{"compound": "molybdenum nitride (Mo2N)", "space_group": "R-3m, No. 166", "method": "r2SCAN meta-GGA", "interband ε2 (0.5 eV)": 12, "interband ε2 (0.75 eV)": 16, "interband ε2 (1 eV)": 28, "interband ε2 (1.25 eV)": 34, "interband ε2 (1.5 eV)": 35, "interband ε2 (2 eV)": 22}
{"compound": "magnesium scandium selenide (MgSc2Se3)", "space_group": "Immm, No. 71", "method": "r2SCAN meta-GGA", "interband ε2 (0.5 eV)": 13, "interband ε2 (0.75 eV)": 12, "interband ε2 (1 eV)": 12, "interband ε2 (1.25 eV)": 11, "interband ε2 (1.5 eV)": 4.8, "interband ε2 (2 eV)": 1.7}